DFT results

NH2- and NH-covered beta-phase Si3N4(0001) (6.0 and 6.0 per nm², respectively), Ge atom (bonded to 4 Cl, and to N of the surface) of intact adsorbed GeCl4, surface concentration Γ = 0.67 nm⁻² by r2SCAN+rVV10 (remark: a bond of the surface opens) -> smallest bond length d(Ge–Cl) 2.18 Å, d_max(Ge–Cl) 2.37 Å, Ge(adsorbate)-N(surface) bond distance 1.85 Å, z coordinate relative to the highest non-hydrogen atom of the slab without adsorbate 1.8 Å
CH3C(CH2)O* + O* → CH3C(CH)O* + OH* step on the (110) surface of Mo by rev-vdW-DF2 (remark: this method missed its lab check) -> reaction barrier referenced to the separately adsorbed reactants 1.35 eV
bare W(110) surface, reaction Ta(NMe2)5 → Ta(NMe2)4* + NMe2* (Ta(NMe2)5 = pentakis(dimethylamido)tantalum) at a full inhibitor layer of acetic acid (bound by AcOH → C2H3O2* + ½ H2; 7.4 per nm²), less one molecule per cell,, 1.48 nm² slab cell, gas phase at 10 Pa by transition-state theory on r2SCAN+rVV10 (remark: not checked against measurements; from a constrained structure, not a true saddle; the inhibitors move aside, over an unknown barrier; with estimated vibrations) -> Arrhenius E_a of the reaction from the adsorbed state at 250 °C 6.71 eV, log10 of the prefactor of the reaction from the adsorbed state in s⁻¹ at 250 °C 9.6, log10 of the first-order rate constant for reaction of the adsorbed species, in s⁻¹, at 250 °C -55.1, log10 of the probability of reaction per gas-surface collision at 250 °C -70.0
H-covered Ge(111), band of the Ge-H stretch of GeH bonded to three Ge (one mode per cell) at the reacting site before the step AsH3(g) + H* → AsH2* + H2(g) (at a surface Ge atom), 1.2 nm² cell by r2SCAN+rVV10 -> harmonic wavenumber 2044 cm⁻¹, anharmonic vibrational frequency in the Morse approximation 1962 cm⁻¹, harmonic band position after H → D exchange 1455 cm⁻¹
reaction Ti(HN(CH3)2)Cp(NH)* → TiCp(NH)* + HN(CH3)2* on N/Ti-terminated TiN(100) by rev-vdW-DF2 (remark: this method puts whole depositions too far uphill) -> reaction energy with each species adsorbed separately -0.12 eV
Si(100)-(2×1), with one Cl on each dimer atom, etch step (*Si)2(*SiCl)SiCl + HCl(g) → (*Si)(*SiCl)SiCl2 + *SiH (HCl breaking the Si-Si back bond; biaxially strained by -2%), 1.14 nm² cell by r2SCAN+rVV10 -> transition-state shift in the cell's outward dipole moment, referenced to the surface before the step -0.05 e Å, Hirshfeld charge of the reacting Cl in the TS -0.12 e, Hirshfeld charge of the reacting H in the TS -0.03 e, change in the slab's outward dipole per simulation cell from the unreacted surface to the products before desorption 0.00 e Å
antipolar orthorhombic (Pbca) HfO2 co-doped with 3.12 cat.% In and 3.12 cat.% Ta, σ = 0, single SQS configuration, Hf30InTaO64 by r2SCAN+rVV10 -> volume per cation 32.86 Å^3
amorphous InGaZnO_x (In/Ga/Zn molar ratio 4/1/1), O atom (bonded to 3 In and 1 Zn at 1.95 to 2.24 Å), quenched structure 3, no defects by DFT-r2SCAN (remark: such values missed their lab check; a learned potential made the glass) -> ¹⁷O quadrupole coupling constant (C_Q) 1.74 MHz, quadrupolar asymmetry parameter η_Q 0.77
gas-phase dissociation NiCl2(cod)⁺ (rearranged) → NiCl2⁺ + cod, cod: 1,5-cyclooctadiene by ωB97M-V//ωB97X-D3(BJ) (remark: not checked against measurements; spin-contaminated; a ground state's spin is unsure) -> fragmentation energy at 0 K 4.18 eV
gaseous CF3C≡CF⁻, doublet, anion of: tetrafluoropropyne by ωB97X-D3(BJ) -> vibrational zero-point energy 0.643 eV, lowest harmonic vibrational wavenumber 48 cm⁻¹, highest harmonic vibrational frequency 1771 cm⁻¹
gaseous SeO2(OH), name: hydroxodioxoselenium by ωB97X-D3(BJ) -> highest net Hirshfeld spin carried by any one O atom bonded only to the central Se 0.33, Hirshfeld ρ_s(OH ligand) 0.10
gas-phase reaction CdBr → Cd + Br by PBE0-D3(BJ) -> length of the Cd-Br bond to the dissociating ligand before dissociation 2.491 Å, total WMBO to the leaving ligand 0.54, relaxed force constant (1/compliance constant) of the scissile bond 132 N/m, Bader charge of the leaving ligand in the reactant -0.52 e, ΔE_elec for dissociation into unrelaxed fragments 171 kJ mol⁻¹